DFT results

Compound & Space group & System & Theory & Remark & Result \\
\hline
β-Si3N4 & P63/m & C on N's site next to P on Si's site, charge -1, spin 1/2, on the N site with 3 Si at a mean 1.74 Å, about Cs symmetry, nucleus: P with 1 C at 1.71 Å and 3 N at 1.73 to 1.82 Å, part of the defect and with the most spin & r²SCAN on HSE06 geometries & this charge is never the stable one & net spin on the atom (in its Voronoi cell) 0.404 electrons \\
4H-carborundum & - & B_C-B_C complex, 4H polytype, charge +1, spin 1/2, on the quasi-cubic site of C and the quasi-cubic site of C, about C1 symmetry, nucleus: C with 4 Si at 1.84 to 1.91 Å, 3.12 Å from the atom with the most spin & r²SCAN on HSE06 geometries & probably depends on the cell's size & net spin on the atom (in its Voronoi cell) 0.044 electrons \\
elemental silicon (Si) & - & C_Si-Zn_Si complex, charge -1, spin 1/2, about Cs symmetry, nucleus: Si with 4 Si at 2.36 to 2.38 Å, 3.9 Å from the atom with the most spin, mean of 2 alike & DD-PBE0 on HSE06 geometries & - & net spin on the atom (in its Voronoi cell) 0.032 electrons \\
baddeleyite-type hafnium dioxide & - & O_i, charge -1, spin 1/2, about C1 symmetry, nucleus: Hf with 7 O at 2.05 to 2.25 Å, 3.17 Å from the atom with the most spin & DFT-HSE06 & this charge is never the stable one & net spin on the atom (in its Voronoi cell) -0.006 electrons; net d spin on the atom (in its PAW sphere) -0.006 electrons \\
sinoite (disilicon dinitride oxide) & - & N_O-H_i complex, charge +1, spin 1/2, about Cs symmetry, nucleus: Si with 1 O at 1.62 Å and 3 N at 1.71 to 1.74 Å, 3.64 Å from the atom with the most spin, mean of 2 alike & DFT-HSE06 & - & net spin on the atom (in its Voronoi cell) -0.001 electrons; net s spin on the atom (in its PAW sphere) -0.001 electrons; net p spin on the atom (in its PAW sphere) -0.001 electrons \\
quartz (silicon dioxide) & P3221 & C_Si-V_O complex, charge -1, spin 1/2, about C1 symmetry, nucleus: Si with 3 O at 1.61 to 1.65 Å and 1 C at 1.87 Å, 1.87 Å from the atom with the most spin & DFT-HSE06 & - & net spin on the atom (in its Voronoi cell) 0.046 electrons; net s spin on the atom (in its PAW sphere) -0.007 electrons; net p spin on the atom (in its PAW sphere) 0.002 electrons; net d spin on the atom (in its PAW sphere) 0.015 electrons \\